Simulation summary

Compound; Space group; Case; Method; Remark; Result; lab value
Li2SOH2; Pmn21; -; SevenNet-l3i5 (machine-learned potential); doubtful: it relaxed to a cell whose proportions differ from the given one's by over 8%; heat of formation -1.10 eV per atom; -
HfTa4Si3; I4/mcm; (101) facet, t_film = 4.5 Å; DFT (PBEsol); -; density of electronic states g(E) within roughly 0.2 eV on either side of the Fermi level 0.719 states/eV per atom; -
Cs2K2Na4TeSe3; Pm; -; MACE-MPA-0 (machine-learned potential); -; bulk modulus B0 19 GPa; -
Hf2TiInN; P4/mmm; neutral In-on-Ti antisite, 30-atom cell, from the pure elements; MACE-MPA-0+D3(BJ) (machine-learned potential); -; E_f 1.98 eV; -
Pb4SnSSe4; I4/m; (100) surface, 14.3 Å film; DFT (LDA); -; ionization energy 4.50 eV; -
SrCaGe; P4/nmm; Y substituting for Ca, 1 in 8; MACE-MPA-0 (machine-learned potential); -; substitution energy -0.03 eV; -
In2S2Se; R-3m; -; DFT (LDA); doubtful: it includes the strain energy of another functional's geometry; heat of formation -0.62 eV per atom; -
Na2MoO4; Fddd; molybdenum-site vanadium, site fraction 1/4; DFT (PBEsol); -; "total magnetization of the cell 1 μ_B; largest atomic spin magnetic moment 0.212 μ_B"; -
La4Ag3Sn; I4/mmm; (100) facet, t_film = 8.1 Å; r²SCAN+SOC; -; work function Φ 3.10 eV; -
Hf4AuS8; F-43m; -; DFT (PBEsol); without LO-TO splitting; ω_max(Γ) 398 cm-1; -
Ti2NbMo3; C2; Cr substituting for Mo (next to 6 Mo, 4 Nb and 4 Ti), 1 in 12; DFT (PBEsol); -; density of electronic states g(E) within roughly 0.4 eV on either side of the Fermi level 0.966 states/eV per atom; -
CsHgInCl6; P312; -; hybrid DFT (HSE06); -; computed bandgap 4.16 eV; -
MgZn6Ga2; Immm; -; hybrid DFT (HSE06); -; density of electronic states g(E) within roughly 0.4 eV on either side of the Fermi level 0.297 states/eV per atom; -
Y2Cr2CSi2; C2/m; -; DFT (PBEsol); -; lowest Γ-point phonon frequency excluding acoustic modes (imaginary reported as negative) 156.9 cm-1; -
stannite Cu2CdGeSe4; -; copper-site silver (Ag_{Cu}), site fraction 1/8; hybrid DFT (HSE06); -; "computed widest gap in the density of states around EF 0.912 eV; computed HOMO-LUMO gap 0.912 eV"; undoped Cu2CdGeSe4 (α, stannite type, I-42m): band gap 1.2 eV
MnCo3Al2; P4/mmm; -; PET-OMat-S (machine-learned potential); -; bulk modulus B0 177 GPa; -